Simulation summary

We ran r2SCAN on the orthorhombic NiAcGe₂(010) surface in Pmmn (without spin polarization) and found that its vacuum work function is 3.53 eV.
When the orthorhombic NiBaGe(103) surface in Pnma (without spin polarization) is calculated with r2SCAN, the vacuum work function is 3.04 eV.
When the cubic Mo₃Zr(100) surface in Pm-3n is calculated with r2SCAN, the vacuum work function is 3.81 eV.
We ran r2SCAN on the orthorhombic Mg₄Ca₃Ge₄(011) surface in Immm and found that its vacuum work function is 3.20 eV.
We ran r2SCAN on the cubic Nb₃Sb₄Te₃(211) surface in Im-3m and found that its vacuum work function is 4.72 eV.
When the monoclinic Co₄W₂K₃As₆(001) surface in C2/m is calculated with r2SCAN, the vacuum work function is 1.34 eV.
We ran r2SCAN on the (110) surface of MgNi2Sb in Fm-3m (no spin) and found that its vacuum work function is 4.10 eV.
When the (001) surface of ScVGe in I4/mmm is calculated with r2SCAN, the vacuum work function is 2.85 eV.
When the monoclinic PtRbCsGe(100) surface in P2₁/m is calculated with r2SCAN+rVV10, the vacuum work function is 1.46 eV.
When the monoclinic WP₂(10-1) surface in C2/m is calculated with r2SCAN, the vacuum work function is 5.21 eV.
When the (001) surface of ThAsSe in P4/nmm is calculated with r2SCAN, the vacuum work function is 3.85 eV.
When the tetragonal LiCs₄SiO₄(130) surface in I-4 is calculated with PBE, the vacuum work function is 1.50 eV.